Crystal	Space group	System	Method	Calculated smallest valence-to-conduction band gap at the same k-point [eV]
bcc SeF6	-	-	HSE06+D3	7.027
Al2GeSe	No. 122	-	HSE	2.028
Ga3BP3Sb	No. 38	-	GW (G0W0 from PBE)	1.455
Al3In2As3P2	No. 160	1.5 GPa	HSE	2.318